PdPt5Ge3 [Amm2] was studied in HISS, where its volume per atom equals 15.1 Å³/atom. Within DFT-PBEsol, rhombohedral Li2TiTeO6 [R3] is found to have a volume per atom of 10.7 Å³/atom. tetragonal Co2Ni3Cu [P4/mmm] was studied in DFT-PBEsol, where its volume per atom equals 10.5 Å³/atom. Within DFT-r2SCAN, tetragonal NaCuC2 [P4/mmm] (biaxial ε∥ = +2%, (110) plane) is found to have a volume per atom of 17.6 Å³/atom.